Q: What does r2SCAN+rVV10 give for trigonal Si3N4(10-10)/Ca3AsN(100)?
A: The work of separation is 2.43 J/m², the minimum atom–atom distance between film and substrate is 1.66 Å and the dipole potential step across the interface is 1.26 eV.

Task: estimate the r2SCAN+rVV10 with HSE06 band edges result for Pnma Co2Si(001) on P3121 Te(10-10) (remark: this method failed a lab check: a barrier's change between two metals on one substrate).
Answer: n-type Schottky barrier 0.33 eV and p-type Schottky barrier 0.08 eV

Q: What does r2SCAN with HSE06 band edges give for the a-ZrO2/largely disordered CaCd interface, with 2 interfacial O atoms per nm² (remark: a learned potential made the glass; doubtful)?
A: The p-type Schottky barrier is 4.307 eV.

Q: What does r2SCAN+rVV10 give for CuInSe2(110)/CdSnP2(110)?
A: The work of separation is 1.38 J/m², the d_min across the interface is 2.23 Å and the potential energy step across the interfacial dipole layer is 0.05 eV.